Computed values

r2SCAN+rVV10 run on PdAl31Bi16Sb16(100) surface in C2 finished: surface energy = 0.77 J/m2
optB86b-vdW run on PbSe3 in P2_1/m finished: net moment = 0.00 μB/atom